First-principles data

Formula; System; Theory; Remark; Thermochemical onset at 0 K [eV]
electron-impact fragmentation of ZrClBr3 gas into the cation ZrBr3⁺ and the atomic anion Cl⁻; -; B2GP-PLYP-D3(BJ)//ωB97X-D3(BJ); not checked against measurements; 9.03
the gas-phase dissociative ionization e⁻ + AlBr3(C2H4) → AlBr2(C2H4) + Br⁺ + 2 e⁻; -; CCSD(T)//ωB97X-D3(BJ); not checked against measurements; 15.39
gas-phase DI channel e⁻ + MoF5 → 2e⁻ + MoF4⁺ + F; -; CCSD(T)//ωB97X-D3(BJ); "not checked against measurements; some of this molecule's thresholds have a large triples correction"; 13.54
formation of the SiH2(OCH2CF3)⁺/H⁻ ion pair (cation rearranged) in electron collisions with free SiH3(OCH2CF3) molecules; -; CCSD(T)//ωB97X-D3(BJ); not checked against measurements; 9.71
dissociative electron capture by gaseous IrO2H to give Ir(O)H + O⁻; -; r2SCAN-D4//ωB97X-D3(BJ); not checked against measurements; 4.64
the gas-phase dissociative ionization e⁻ + GeH2(thf) → GeH2⁺ (as loosely held pieces) + THF + 2 e⁻; thf: tetrahydrofuran; CCSD(T)//ωB97X-D3(BJ); not checked against measurements; 9.66
the gas-phase ion-pair formation e⁻ + Mo(iPrCp)2H → Mo(iPrCp)2⁺ + H⁻ + e⁻; -; r2SCAN-D4//ωB97X-D3(BJ); not checked against measurements; 7.56
gas-phase ion-pair formation e⁻ + MoCl(OMe) → Mo(OMe)⁺ + Cl⁻ + e⁻; -; CCSD(T)//ωB97X-D3(BJ); not checked against measurements; 7.90
gas-phase ion-pair formation e⁻ + SnMe3(O2CH) → SnMe2(O2CH)⁺ + CH3⁻ + e⁻; -; B2GP-PLYP-D3(BJ)//ωB97X-D3(BJ); not checked against measurements; 9.12
gas-phase dissociative electron attachment e⁻ + 2-C4F8 → CF3CFCCF3 + F⁻; parent molecule: (E)-octafluoro-2-butene; B2GP-PLYP-D3(BJ)//ωB97X-D3(BJ); not checked against measurements; 1.65
the gas-phase dissociative electron attachment e⁻ + CFCl2Br → CCl2Br⁻ + F; -; CCSD(T)//ωB97X-D3(BJ); not checked against measurements; 2.28
gas-phase dissociative ionization e⁻ + Zr(NCO)(OMe)3 → Zr(OMe)3 + NCO⁺ + 2 e⁻; -; ωB97M-V//ωB97X-D3(BJ); not checked against measurements; 16.90